First-principles data

Calculations on a top Zr atom (originally bonded to 6 F) carrying 1 PMe3 on β-ZrF4(-111) (1.80 nm² cell) with r²SCAN+rVV10 (remark: a state may be metastable) yield a Bader charge of the Zr atom of 2.79 e, a total Bader charge on the ligands of 0.26 e, an outward movement of the Zr atom of 0.13 Å, a minimum bond length of the Zr atom to the surface of 2.06 Å and a residual coordination number of the Zr atom to the surface of 5.

With r²SCAN+rVV10, we obtain for a top Zr atom (originally bonded to 6 F) carrying 1 NH3 on (100)-oriented β-ZrF₄ surface (periodic surface cell, 1.54 nm² in area) a Bader charge of the Zr atom of 2.87 e, a total Bader charge on the ligands of 0.14 e, an outward movement of the Zr atom of 0.04 Å, a minimum bond length of the Zr atom to the surface of 2.07 Å and a residual coordination number of the Zr atom to the surface of 5.

Calculations on a top Zr atom (originally bonded to already come out onto the surface, 6.4 Å from its site, and has 6 F) carrying 3 I (the surface has 3 F fewer) on fluorinated monoclinic ZrO2(-111), with 18.0 F per nm² (in a rebuilt form of the surface, 1.33 nm² cell) with r²SCAN+rVV10 (remark: the surface has many rebuilt forms, and lower ones may exist; the surface is metastable, as it has a lower form) yield a Bader charge of the Zr atom of 2.29 e, a total Bader charge on the ligands of -1.47 e, an outward movement of the Zr atom of 0.03 Å, a minimum bond length of the Zr atom to the surface of 2.19 Å and a residual coordination number of the Zr atom to the surface of 3.